Calculated properties

Task: estimate the PBEsol result for a neutral Br interstitial in Sr2H2BrI in P4mm (24-atom cell).
Answer: net spin moment of the cell 1 μB and largest spin moment on one atom 0.050 μB

Q: What does HSEsol give for a neutral Te-on-S antisite (site 2 of 5) in ZrMo3S5Te3 in P3m1 (36-atom cell) (remark: doubtful)?
A: The net spin moment of the cell is 2.267 μB.

Q: What does PBEsol+U give for V_Ba⁰ (site 2 of 2) in SnTi2Ba3O9 in #164 (30-atom cell)?
A: The net spin moment of the cell is 1.996 μB and the largest spin moment on one atom is 0.508 μB.

Q: What does PBEsol give for Na_Mg (site 2 of 2) in ordered Mg0.75Zn0.25O in #15 (1 in 12) (remark: doubtful: the moment doesn't fit the electron count, so bands are partly filled on this k-mesh)?
A: The net spin moment of the cell is 0.708 μB and the largest spin moment on one atom is 0.111 μB.

Q: What does PBEsol+SOC give for Cl_O in uranium oxytelluride in #129 (1 in 8)?
A: The net spin moment of the cell is 13.41 μB, the largest spin moment on one atom is 1.780 μB and the largest orbital moment on one atom, in size is 1.953 μB.

Q: What does HISS give for Gd_Cd in chalcopyrite cadmium tin arsenide (1 in 8) (remark: doubtful)?
A: The net spin moment of the cell is 7.001 μB and the largest spin moment on one atom is 7.064 μB.

Q: What does PBEsol+SOC give for a substitutional vanadium impurity at the Sn site in SnCd2Se4 in #82 (1 in 5)?
A: The net spin moment of the cell is 0.999 μB, the largest spin moment on one atom is 0.969 μB and the largest orbital moment on one atom, in size is 0.012 μB.

Q: What does r2SCAN+D4 give for V_H⁰ (site 3 of 5) in C6NH6Br3 in #11 (32-atom cell)?
A: The net spin moment of the cell is 1 μB and the largest spin moment on one atom is 0.508 μB.

Task: estimate the PBEsol result for V_Co⁰ in AlCoBe4 in #216 (48-atom cell) (remark: doubtful: the moment doesn't fit the electron count, so bands are partly filled on this k-mesh).
Answer: net spin moment of the cell 0.551 μB and largest spin moment on one atom 0.073 μB

Task: estimate the WC result for Mg_Ga⁰ (site 2 of 2) in Ga2Mg3GeO8 in #8 (28-atom cell).
Answer: net spin moment of the cell 1 μB and largest spin moment on one atom 0.467 μB

Q: What does LDA give for a neutral Si vacancy (site 1 of 2) in TiSi3C4 in Amm2 (64-atom cell)?
A: The net spin moment of the cell is 0.011 μB and the largest spin moment on one atom is 0.148 μB.

Task: estimate the PBEsol result for a neutral Cu vacancy in PdCuGaO4 in Imma (28-atom cell).
Answer: net spin moment of the cell 1 μB and largest spin moment on one atom 0.287 μB

Task: estimate the LDA result for At_i⁰ in AlSeAt in #12 (36-atom cell).
Answer: net spin moment of the cell 1 μB and largest spin moment on one atom 0.352 μB

Q: What does r2SCAN give for V_Cl⁰ (6-fold site) in IrNaRb2Cl6 in #87 (30-atom cell)?
A: The net spin moment of the cell is 1 μB and the largest spin moment on one atom is 0.525 μB.

Task: estimate the PBEsol result for Cl_Zn in ZnN6 in #5 (12.5% Cl).
Answer: net spin moment of the cell 1 μB and largest spin moment on one atom 0.109 μB

Q: What does PBEsol give for V_Ba⁰ (site 2 of 2) in PtBa6S5 in #12 (36-atom cell)?
A: The net spin moment of the cell is 1.995 μB and the largest spin moment on one atom is 0.251 μB.